bare Pt(111) surface relative to amorphous SiO2 with 4.1 OH nm⁻², initial uptake of MoCl5 after the inhibitor (dimethylamino)trimethylsilane (100 Pa; a full layer wherever it stays), P_prec = 10 Pa; transition-state theory on r²SCAN+rVV10 (no better than guessing on published processes) (remark: this method missed its lab check on sticking probabilities; first steps on ideal surfaces, not a film's selectivity; one patch of a glass that a learned potential made; the slab has a lower form; this approach missed its lab check on selectivity; uptake on Pt(111) is rough); log10 of the uptake rate ratio of Pt(111) to SiO2 at 250 °C 16.2